First-principles data

[PET-OMAD-S (machine-learned potential)] BaRhSi2 (space group R-3m): Voigt–Reuss–Hill shear modulus = 35.29 GPa, modulus of elasticity (Hill average) = 92.73 GPa, single-crystal elastic constant C11 = 162.7 GPa, single-crystal elastic constant C12 = 109.0 GPa, single-crystal elastic constant C13 = 34.26 GPa, single-crystal elastic constant C33 = 111.4 GPa
[DFT-HSE06] galena (PbS) (space group #225), [110] axis strained uniaxially by -0.5%: theoretical Eg = 0.8 eV; vs measured: unstrained PbS (Fm-3m): band gap 0.41 eV (direct)
[DFT-HSE06] PdGe (space group #198), at 10 gigapascals: lowest optical phonon frequency at Γ (imaginary shown as negative) = 63.25 cm-1
[r2SCAN0] AlHg2AgTe4 (space group #121), at 3 gigapascals: mean atomic volume = 31 Å³/atom
[GW (G0W0@HSE06)] gamma-Ge3N4 (space group #227): theoretical Eg = 3.6 eV
[DFT-HSE06] CuAg3 (space group P-6m2): average DOS within approximately ±0.2 eV of the Fermi level = 0.242 states/eV per atom, Voigt–Reuss–Hill shear modulus = 29.78 GPa, modulus of elasticity (Hill average) = 80.79 GPa, single-crystal elastic constant C11 = 143.0 GPa, single-crystal elastic constant C12 = 86.00 GPa, single-crystal elastic constant C13 = 60.07 GPa
[vdW-DF3-opt1] ZrTiSnTe6 (space group P3m1): theoretical Eg = 0.0 eV
[SevenNet-0 (machine-learned potential)] W2Al (space group P-3m1): lowest optical phonon frequency at Γ (imaginary shown as negative) = 95.48 cm-1